KIn3S5 (C2/m) by r²SCAN + spin-orbit coupling => hole-band spin splitting 0.00 meV, linear-in-k valence-band spin-splitting parameter 0.00 eV Å, spin splitting ΔCB 0.00 meV, conduction band spin splitting parameter αc 0.00 eV Å
monoclinic C2H8N8O6Sr (C2/c) by r²SCAN + spin-orbit coupling => hole-band spin splitting 0.00 meV, linear-in-k valence-band spin-splitting parameter 0.00 eV Å, spin splitting ΔCB 0.00 meV, conduction band spin splitting parameter αc 0.00 eV Å
monoclinic C6H16Cl2GeP2 (C2/c) by r²SCAN + spin-orbit coupling => hole-band spin splitting 0.00 meV, linear-in-k valence-band spin-splitting parameter 0.00 eV Å, spin splitting ΔCB 0.00 meV, conduction band spin splitting parameter αc 0.00 eV Å
cubic LiSr2(CN2)I3 (Fd-3m) by r²SCAN + spin-orbit coupling => hole-band spin splitting 0.00 meV, linear-in-k valence-band spin-splitting parameter 0.00 eV Å, spin splitting ΔCB 0.00 meV, conduction band spin splitting parameter αc 0.00 eV Å
monoclinic SrIn2I4 (C2/m) by r²SCAN + spin-orbit coupling => hole-band spin splitting 0.00 meV, linear-in-k valence-band spin-splitting parameter 0.00 eV Å, spin splitting ΔCB 0.00 meV, conduction band spin splitting parameter αc 0.00 eV Å
Ca2Al(OH)6I·2H2O (P1) by r²SCAN + spin-orbit coupling => hole-band spin splitting 21 meV, linear-in-k valence-band spin-splitting parameter 0.11 eV Å, spin splitting ΔCB 0.00 meV
C12H12ClNO3 (P-1) by r²SCAN + spin-orbit coupling => hole-band spin splitting 0.00 meV, linear-in-k valence-band spin-splitting parameter 0.00 eV Å, spin splitting ΔCB 0.00 meV, conduction band spin splitting parameter αc 0.00 eV Å
cubic NaCaHgSb (F-43m) by r²SCAN + spin-orbit coupling => hole-band spin splitting 0.00 meV, linear-in-k valence-band spin-splitting parameter 0.31 eV Å, spin splitting ΔCB 0.00 meV, conduction band spin splitting parameter αc 0.23 eV Å
monoclinic SrAgScTe3 (C2/m) by r²SCAN + spin-orbit coupling => hole-band spin splitting 0.00 meV, linear-in-k valence-band spin-splitting parameter 0.00 eV Å, spin splitting ΔCB 0.00 meV, conduction band spin splitting parameter αc 0.00 eV Å
hexagonal Cs4Na2BiP (P-6m2) by r²SCAN + spin-orbit coupling => hole-band spin splitting 0.00 meV, spin splitting ΔCB 0.00 meV
monoclinic Ba2ThCd2Sb4 (C2/m) by r²SCAN + spin-orbit coupling => hole-band spin splitting 0.00 meV, linear-in-k valence-band spin-splitting parameter 0.00 eV Å, spin splitting ΔCB 0.00 meV, conduction band spin splitting parameter αc 0.00 eV Å
orthorhombic AlCl2F (Immm) by r²SCAN + spin-orbit coupling => hole-band spin splitting 0.00 meV, linear-in-k valence-band spin-splitting parameter 0.00 eV Å, spin splitting ΔCB 0.00 meV, conduction band spin splitting parameter αc 0.00 eV Å
KTlZnF6 (P-31c) by r²SCAN + spin-orbit coupling => hole-band spin splitting 0.00 meV, linear-in-k valence-band spin-splitting parameter 0.00 eV Å, spin splitting ΔCB 0.00 meV, conduction band spin splitting parameter αc 0.00 eV Å
C12H14Cl2I4N2Pb (P21/c) by r²SCAN + spin-orbit coupling => hole-band spin splitting 0.00 meV, linear-in-k valence-band spin-splitting parameter 0.00 eV Å, spin splitting ΔCB 0.00 meV, conduction band spin splitting parameter αc 0.00 eV Å
tetragonal C12H10Br2Te (I4_1) by r²SCAN + spin-orbit coupling => hole-band spin splitting 0.00 meV, linear-in-k valence-band spin-splitting parameter 0.07 eV Å, spin splitting ΔCB 17 meV, conduction band spin splitting parameter αc 0.10 eV Å
monoclinic C13H17BrN2O (P2_1) by r²SCAN + spin-orbit coupling => hole-band spin splitting 10 meV, linear-in-k valence-band spin-splitting parameter 0.08 eV Å, spin splitting ΔCB 0.00 meV
tetragonal KAgMgF4 (I4mm) by r²SCAN + spin-orbit coupling => hole-band spin splitting 1 meV, spin splitting ΔCB 0.00 meV
SrCd2O3 (Immm) by r²SCAN + spin-orbit coupling => hole-band spin splitting 0.00 meV, linear-in-k valence-band spin-splitting parameter 0.00 eV Å, spin splitting ΔCB 0.00 meV, conduction band spin splitting parameter αc 0.00 eV Å
trigonal BaZnOTe (P3m1) by r²SCAN + spin-orbit coupling => hole-band spin splitting 0.00 meV, spin splitting ΔCB 7 meV, conduction band spin splitting parameter αc 0.40 eV Å
orthorhombic Ba2ZnSnS5 (Cmc2_1) by r²SCAN + spin-orbit coupling => hole-band spin splitting 0.00 meV, spin splitting ΔCB 0.00 meV
monoclinic Fr2Mg3F8 (C2/m) by r²SCAN + spin-orbit coupling => hole-band spin splitting 0.00 meV, linear-in-k valence-band spin-splitting parameter 0.00 eV Å, spin splitting ΔCB 0.00 meV, conduction band spin splitting parameter αc 0.00 eV Å
tetragonal barium chromate (I4_1/a) by r²SCAN + spin-orbit coupling => hole-band spin splitting 0.00 meV, linear-in-k valence-band spin-splitting parameter 0.00 eV Å, spin splitting ΔCB 0.00 meV, conduction band spin splitting parameter αc 0.00 eV Å
SrMg(SO4)2 (R-3) by r²SCAN + spin-orbit coupling => hole-band spin splitting 0.00 meV, linear-in-k valence-band spin-splitting parameter 0.00 eV Å, spin splitting ΔCB 0.00 meV, conduction band spin splitting parameter αc 0.00 eV Å
C17H16BrNO (P21) by r²SCAN + spin-orbit coupling => hole-band spin splitting 0.00 meV, spin splitting ΔCB 0.00 meV
tetragonal Ag2ZnO2 (P4_32_12) by r²SCAN + spin-orbit coupling => hole-band spin splitting 0.00 meV, spin splitting ΔCB 0.00 meV
trigonal CsYSeS (P-3m1) by r²SCAN + spin-orbit coupling => hole-band spin splitting 0.00 meV, linear-in-k valence-band spin-splitting parameter 0.00 eV Å, spin splitting ΔCB 0.00 meV, conduction band spin splitting parameter αc 0.00 eV Å
monoclinic barium tellurite (P2_1/m) by r²SCAN + spin-orbit coupling => hole-band spin splitting 0.00 meV, linear-in-k valence-band spin-splitting parameter 0.00 eV Å, spin splitting ΔCB 0.00 meV, conduction band spin splitting parameter αc 0.00 eV Å
tetragonal Cs2TaSI5 (I4mm) by r²SCAN + spin-orbit coupling => hole-band spin splitting 0.00 meV, spin splitting ΔCB 0.00 meV, conduction band spin splitting parameter αc 0.06 eV Å
rhombohedral PbGe(BO3)2 (R-3) by r²SCAN + spin-orbit coupling => hole-band spin splitting 0.00 meV, linear-in-k valence-band spin-splitting parameter 0.00 eV Å, spin splitting ΔCB 0.00 meV, conduction band spin splitting parameter αc 0.00 eV Å
C12H13NO3S (P21) by r²SCAN + spin-orbit coupling => hole-band spin splitting 0.00 meV, spin splitting ΔCB 0.00 meV
monoclinic TlRhBr6 (C2/m) by r²SCAN + spin-orbit coupling => hole-band spin splitting 0.00 meV, linear-in-k valence-band spin-splitting parameter 0.00 eV Å, spin splitting ΔCB 0.00 meV, conduction band spin splitting parameter αc 0.00 eV Å
tetragonal tristrontium silicate (I4/mcm) by r²SCAN + spin-orbit coupling => hole-band spin splitting 0.00 meV, linear-in-k valence-band spin-splitting parameter 0.00 eV Å, spin splitting ΔCB 0.00 meV, conduction band spin splitting parameter αc 0.00 eV Å